First-principles data

crystal, space group, system, method, remark, substitutional energy [eV]
TiNbMo, P3m1, "W substituting for Mo, 1 in 9", r2SCAN+rVV10, -, 0.20
Sc2AlN, P63/mmc, "Zn-for-Al substitution, 1 in 8", PET-OMat-S (machine-learned potential), -, 0.30
MgAl2O4 spinel, Fd-3m, "In substituting for Al, 1 in 16", HSE, doubtful: it includes the strain energy of another functional's geometry, 4.79
ScRhAu2, I-4m2, "Cu-for-Au substitution (site 2 of 2), 1 in 16", HSE, -, 0.48
rhombohedral In2O3, -, "Li-for-In substitution, 1 in 12", r²SCAN, doubtful, 4.40
Cd7HgS6Te2, P3m1, "Cl-for-S substitution (site 1 of 6), 1 in 18", GGA-PBEsol, -, 0.39
Hf4S4SeTe3, P1, "P-for-Te substitution (site 3 of 3), 1 in 6", optB88-vdW, doubtful: it includes the strain energy of another functional's geometry, 0.75
BeP2, C2/c, "Li substituting for P (site 4 of 5), 1 in 32", HSE, -, 2.03